Simulation summary

Ba2Ca2Cd2AsPBi2 (space group Cm) | GGA-PBEsol | energy of mixing from BaCaCdAsBi and BaCaCdPBi in the Cmc21 structure 0.684 meV/atom